DFT results

Crystal, Space group, Case, Functional, Remark, Result
β-phase Si₃N₄(0001) with surface group densities of 6.0 nm⁻² (NH₂) and 6.0 nm⁻² (NH), -, "reaction N-H* + InMe3 → N-InMe2* + CH4 (first ligand exchange), 1.50 nm² cell", transition-state theory on r2SCAN+rVV10, this method missed its lab check on barriers, "log10 of the surface reaction rate constant in s⁻¹, starting from the adsorbed state, at 400 °C 3.9"
"amorphous mixed oxide of indium, gallium and zinc in the atomic proportions 1:4:1", -, "Ga atom (bonded to 4 O; 2.81 Å from the defect) at an O vacancy holding two H (charge +2; as one H on metal and a hydroxyl; the missing O was bonded to 3 Ga; nearest metals Ga at 1.8 Å, Ga at 2.4 Å, Ga at 2.8 Å, Ga at 2.9 Å and Ga at 3.1 Å)", HSE06 on r2SCAN geometries, such values missed their lab check; a learned potential made the glass, ⁷¹Ga QCC (C_Q) 19.4 MHz
Al₅Mo, "R3̄c, No. 167", "randomly placed Mo vacancies, 6.2 per 100 lattice sites, or 38% of the Mo sites", LDA on PBEsol geometries, -, density of states at the Fermi level 0.33 states/(eV atom)
gaseous CFBrI2, -, name: bromofluorodiiodomethane, CCSD(T)//ωB97X-D3(BJ), not checked against measurements, first adiabatic ionization energy (cation relaxes to a rearranged structure) 9.33 eV; electron affinity (vertical) 0.96 eV; AEA 1.77 eV; VDE (anion) 2.47 eV
single H atom bound to the Ni/Si-terminated NiSi(111) slab already carrying 7.8 extra Si adatoms per nm², -, 1.16 nm² cell, rev-vdW-DF2, this method missed its lab check on clean surfaces; the surface itself rearranges, H₂(g)-referenced formation energy -0.28 eV; adsorption energy difference from the bare surface (positive if weaker) 0.33 eV
gas-phase reaction Si(CH3)2(N(CH3)2)2 + B(OH)(OSiH3)2 → Si(CH3)2(N(CH3)2)(OB(OSiH3)2) + HN(CH3)2, -, second reactant: a molecular model of boron's hydroxyl; surface modeled: silica, ωB97X-D3(BJ), -, activation entropy ΔS‡ at 298 K and 1 bar for the singlet pathway from isolated reactants -204.0 J/(mol K); ΔZPVE from the separated reactants to the singlet TS 11.7 kJ mol⁻¹
the gas-phase dissociative ionization e⁻ + SnF2Br2 → SnF2Br + Br⁺ + 2 e⁻, -, -, ωB97M-V//ωB97X-D3(BJ), not checked against measurements, 0 K thermochemical limit for the reaction 14.65 eV
elementary step SiO* + * → O* + Si* on Mo(110) with 16.9 Si/nm² pre-adsorbed, -, 1.12 nm² cell, rev-vdW-DF2, "this method missed its lab check on clean surfaces' barriers; the surface itself rearranges; the layer rearranges into a higher form than its reference, and a lower one may exist; the barrier may be too high, as the path starts above the reactants' lowest state", activation barrier for the back reaction starting from separately adsorbed products 0.80 eV